First-principles data

Q: What does r²SCAN give for an As_i center in zincblende zinc monosulfide?
A: The QTAIM charge of the As atom with the defect in the +2 charge state is 0.54 e, the QTAIM charge of the As atom with the defect in the +1 charge state is 0.28 e and the QTAIM charge of the As atom with the defect in the -1 charge state is -0.36 e.

Task: estimate the r²SCAN result for an As_i center in ordered Ga0.25Al0.75P (P-43m, #215) (an ordered alloy).
Answer: QTAIM charge of the As atom with the defect in the +1 charge state -0.20 e and QTAIM charge of the As atom with the defect in the -1 charge state -1.29 e